Q: What does optB88-vdW give for the point defect W_Al in B3 AlP (sublattice concentration 1/27) (remark: doubtful: the moment doesn't fit the electron count, so bands are partly filled on this k-mesh)?
A: The computed widest gap near the Fermi level is 0.788 eV and the computed gap between filled and empty levels is 0.000 eV.
When undoped AlP (F-43m) is measured, the band gap is 2.5 eV (300 K).